We ran r²SCAN+D3(BJ)-ATM on W₃S₅Se in P3m1 and found that its hole mass (harmonic mean over directions) is 0.775 m_e.
When CsInO2 in R-3m is calculated with DFT-PBEsol (remark: doubtful: two programs disagree under PBEsol), the hole mass (harmonic mean over directions) is 0.856 m_e.
When InCdAsS in R3m is calculated with TASK, the hole mass (harmonic mean over directions) is 0.186 m_e.
When AgAl₃Sc₂Se₈ in Imm2 is calculated with SCAN+rVV10, the hole mass (harmonic mean over directions) is 0.430 m_e and the energy of mixing from Sc5AgSe8 and Al5AgSe8 in the F-43m structure is 13.34 meV/atom.
When WAl₂Ba₃O₉ in P-3m1 is calculated with r²SCAN+D3(BJ) (remark: doubtful), the hole mass (harmonic mean over directions) is 1.337 m_e.
When SnHf₃S₈ in P2 is calculated with WC (remark: doubtful: the gap is so narrow that the bands may be inverted), the hole mass (harmonic mean over directions) is 0.347 m_e.
When SnCdPb₃S₅ in R3m is calculated with DFT-PBEsol (remark: doubtful: the gap is so narrow that the bands may be inverted), the hole mass (harmonic mean over directions) is 0.203 m_e.
When WTiCdO₆ in P312 is calculated with DFT-PBEsol, the hole mass (harmonic mean over directions) is 0.960 m_e, the shear modulus (Hill average) is 52.36 GPa, the Young's modulus (Hill average) is 138.6 GPa, the elastic constant C11 is 281.4 GPa and the elastic constant C12 is 146.3 GPa.
When NaBSiS₄ in I-4 is calculated with HLE16 (remark: doubtful), the hole mass (harmonic mean over directions) is 1.093 m_e.
When In₂Y₄O₉ in Cm is calculated with r²SCAN+D3(BJ)-ATM (remark: doubtful), the hole mass (harmonic mean over directions) is 2.156 m_e.
We ran DFT-PBEsol on GaAlAg₂Se₂Te₂ in C2 and found that its hole mass (harmonic mean over directions) is 0.181 m_e, its shear modulus (Hill average) is 17.45 GPa, its Young's modulus (Hill average) is 47.21 GPa, its Poisson's ratio (Hill average) is 0.352 and its longitudinal speed of sound in a polycrystal is 3.701 km/s.
When AgSrPO₄ in I-4 is calculated with AM05, the hole mass (harmonic mean over directions) is 6.992 m_e.
When Ca₂SrTeSe₂ in Cm is calculated with GLLB-SC, the hole mass (harmonic mean over directions) is 0.483 m_e.
When In₄TlI₄Br in Immm is calculated with DFT-HSE06 (remark: doubtful), the hole mass (harmonic mean over directions) is 0.306 m_e.
We ran N12 on GaRhBr₆ in C2 (remark: doubtful) and found that its hole mass (harmonic mean over directions) is 2.264 m_e.
When SnInAlSrO₆ in R3 is calculated with TASK (remark: doubtful), the hole mass (harmonic mean over directions) is 2.629 m_e.
We ran DFT (LDA) on ZnSrAsI in R-3m (remark: doubtful: the gap is so narrow that the bands may be inverted) and found that its hole mass (harmonic mean over directions) is 0.249 m_e.
When GeBi₂Te₄ in R3m is calculated with r²SCAN+rVV10, the hole mass (harmonic mean over directions) is 0.290 m_e.
When RbYTe2 in R-3m is calculated with DFT-PBEsol, the hole mass (harmonic mean over directions) is 0.317 m_e, the shear modulus (Hill average) is 17.84 GPa, the Young's modulus (Hill average) is 44.66 GPa, the elastic constant C11 is 55.51 GPa and the elastic constant C12 is 15.50 GPa.
When AlScGa₆O₁₂ in R-3 is calculated with DFT (LDA), the hole mass (harmonic mean over directions) is 2.324 m_e.
We ran SCAN on KIrTe2 in P63/mmc and found that its hole mass (harmonic mean over directions) is 0.662 m_e.
When Zn₇HgS₈ in P3m1 is calculated with TASK, the hole mass (harmonic mean over directions) is 0.713 m_e.
When Sn₃GeSi₁₀ in R3m is calculated with DFT-r2SCAN (remark: doubtful: the gap is so narrow that the bands may be inverted), the hole mass (harmonic mean over directions) is 0.177 m_e.
When AgCaI₂Br in C2 is calculated with r²SCAN+D3(BJ), the hole mass (harmonic mean over directions) is 1.145 m_e.